| Formula | Symmetry | Case | Theory | Result |
|---|---|---|---|---|
| monoclinic ZnAgAu6Ba2 | C2/m | (010) surface plane, 6.9 Å thick | HSE12s | calculated band gap 0.0 eV |
| monoclinic In3Zn2La2 | P2_1/m | neutral V_La (12-fold site), 28-site supercell, all Δμ = 0 relative to the elemental phases | DFT (PBEsol) | ΔEf 3.6 eV |
| YAgAl4Ge2 | R-3m | - | MACE-MPA-0 (machine-learned potential) | formation energy from the elements -0.3 eV atom⁻¹ |
| Zn2Cd3MgS6 | - | (10-10) slab, ~12 Å thick ({11-20} of the parent hexagonal lattice), outermost S replaced by Se | HSE06 hybrid DFT | calculated band gap 3.2 eV |